DFT results

r²SCAN+rVV10 gives the reaction N-H* + SiMe3(NMe2) → N-SiMe3* + HNMe2 (first ligand exchange) on α-cristobalite SiO₂(101) at a coverage of 4.9 NH₂ nm⁻² (1.63 nm² simulation cell) (remark: the surface is metastable, as it has a lower form) a product-state bond length of the newly formed Si–N bond of 1.74 Å.
r²SCAN+rVV10 predicts that the reaction N-H* + SiH(NMe2)3 → N-Si(NMe2)3* + H2 (SiH(NMe2)3 = tris(dimethylamino)silane) on amorphous Si₃N₄ with surface densities of 4.3 NH₂ and 4.3 NH per nm² (1.16 nm² periodic slab model) (remark: its edge-sharing tetrahedra may be unusually reactive; one patch of a glass that a learned potential made; the slab has a lower form) has a bond distance of the new Si-N bond in the final state of 1.71 Å.